Computed values

## SrCeO3 (Pnma, no. 62), CB electrons
r2SCAN with spin–orbit coupling results
remark: The electrons are so heavy that they may hop rather than move in bands, which the calculation assumes
Seebeck coefficient at 600 K (doping 1e+18 per cm³): -939 μV/K
Seebeck coefficient at 600 K (doping 1e+19 per cm³): -741 μV/K
Seebeck coefficient at 600 K (doping 1e+20 per cm³): -542 μV/K
Seebeck coefficient at 600 K (doping 1e+21 per cm³): -347 μV/K